Computed values

## ordered Zr0.125Ti0.875N (space group #12)
vdW-DF-C09 results
remark: doubtful: it includes the strain energy of another functional's geometry
formation energy per atom: -2.3 eV atom⁻¹

## Zr2BiAs3S12 (space group #6)
DFT (PBE) results
harmonic average of the effective mass of holes over crystal directions: 1.202 m0

## ordered Mg0.5Zn0.5S0.75Se0.25 (space group #38), (100) biaxial strain, ε = +2%
HSE06@PBE results
calculated lowest direct bandgap: 2.836 eV

## tetragonal WSi2 (space group I4/mmm), +2% uniaxial strain along [001], other dimensions held
DFT (PBEsol) results
wavenumber of the lowest-lying optical phonon at the Brillouin zone centre (negative if imaginary): 257.9 cm^-1